gas-phase reaction Fe(Me-amd)3 + H2O → Fe(OH)(Me-amd)2 + HMe-amd, Me-amd: N,N'-dimethylacetamidinato
functional: transition-state theory on PBE0-D3(BJ)
remark: not checked against measurements; the saddle lies below the separated products; a ground state's spin is unsure; the barrier from the reactants' complex may be much higher
log10 of the pseudo-first-order rate constant in s⁻¹ at 100 Pa of co-reactant and 200 °C: 1.7
log10 of the pseudo-first-order rate constant in s⁻¹ at 100 Pa of co-reactant and 300 °C: 1.7
log10 of the pseudo-first-order rate constant in s⁻¹ at 100 Pa of co-reactant and 400 °C: 1.8

gas-phase reaction Ga(Me-amd)3 + H2O → Ga(OH)(Me-amd)2 + HMe-amd, Me-amd: N,N'-dimethylacetamidinato
functional: transition-state theory on ωB97M-V//PBE0-D3(BJ)
remark: not checked against measurements; the saddle lies below the separated products; the reactants first form a complex; the barrier from the reactants' complex may be much higher
log10 of the pseudo-first-order rate constant in s⁻¹ at 100 Pa of co-reactant and 200 °C: 5.6
log10 of the pseudo-first-order rate constant in s⁻¹ at 100 Pa of co-reactant and 300 °C: 4.8
log10 of the pseudo-first-order rate constant in s⁻¹ at 100 Pa of co-reactant and 400 °C: 4.3